DFT results

Calculations on Sc<sub>5</sub>AuAg<sub>4</sub> [P4/mmm, no. 123] with SCAN yield a density of states within about 0.2 eV of the Fermi level of 0.687 states/eV per atom. Calculations on CdHg3Mg4S2Se6 [Cm] (-1% uniaxial strain along [010]) with PBEsol+D3(BJ) yield a hole mass (harmonic mean over directions) of 0.233 m_e. With rVV10, we obtain for Sb4TeSe3I4 [P3m1] a bulk modulus of 25 GPa. Calculations on BaSrScFeO6 [F-43m] with BLYP (remark: not the ground state) yield a largest spin moment on one atom of 2.159 μB. With PBEsol, we obtain for TiGeO4 [I41/amd] a calculated band gap of 2.8 eV. Calculations on Fr<sub>2</sub>CuCl<sub>5</sub> [P4/mmm, no. 123] with mBEEF (remark: doubtful: the average over energy may be far from the value at the Fermi level itself, and can even change the other way) yield a density of states within about 0.2 eV of the Fermi level of 0.381 states/eV per atom. Calculations on K<sub>3</sub>Tl<sub>3</sub>H<sub>4</sub>F<sub>2</sub> [C2, no. 5] (at the lattice parameters of Cs<sub>3</sub>K<sub>3</sub>H<sub>4</sub>F<sub>2</sub>) with r2SCAN+D3(BJ)-ATM+SOC yield a mean electron mass of 0.62 electron masses. Calculations on AgH<sub>4</sub>WNS<sub>4</sub> [I-4, no. 82] with DD-RSH-CAM yield an onset of strong absorption (10 per μm) of 3.386 eV, a reflectance at 589 nm of 17.89 %, a refractive index at 589 nm of 2.466, an extinction coefficient at 589 nm of 0.000, a refractive index at 193 nm of 2.162 and an extinction coefficient at 193 nm of 0.867. With PET-OMat-S (machine-learned potential), we obtain for CuNi<sub>3</sub>Sn<sub>3</sub> [Cm, no. 8] a volume of 17 Å³ per atom. Calculations on As2Se3 [P-3m1] with rev-vdW-DF2 yield a bulk modulus of 39 GPa. When As2Se3 (amorphous) is measured, the bulk modulus is 14.37 GPa (298 K, adiabatic). Calculations on CuP<sub>2</sub>VS<sub>6</sub> [P2/c, no. 13] with PBEsol+DMFT (remark: not the ground state) yield a largest lasting moment of a d shell in the paramagnet of 2.661 μB and a largest instantaneous moment of a d shell of 2.896 μB. With rMS-RPBEl, we obtain for MnFe<sub>4</sub>Co<sub>2</sub>Pt [I4/mmm, no. 139] (remark: doubtful: it includes the strain energy of another functional's geometry) an energy of formation of -0.1 eV per atom. With LDA, we obtain for W2C [P-31m] (-2% biaxial strain in the (11-20) plane) a density of states within about 0.2 eV of the Fermi level of 0.563 states/eV per atom. With HSE06, we obtain for Ca<sub>2</sub>Pd<sub>3</sub>Ga [R-3m, no. 166] an elastic constant C33 of 170.2 GPa, an elastic constant C44 of 22.20 GPa, a Poisson's ratio (Hill average) of 0.322, a longitudinal speed of sound in a polycrystal of 4.438 km/s, a transverse speed of sound in a polycrystal of 2.276 km/s and an elastic Debye temperature of 284.3 K. Calculations on Sn<sub>3</sub>Ge<sub>3</sub>S<sub>2</sub>Te<sub>4</sub> [Pm, no. 6] with HSE06 yield a calculated band gap of 0.3 eV. Calculations on ZrMoWO<sub>8</sub> [Cm, no. 8] (under uniaxial strain of +1.5% in the [010] direction) with GW (G₀W₀@HSE06) yield a calculated band gap of 5.0 eV.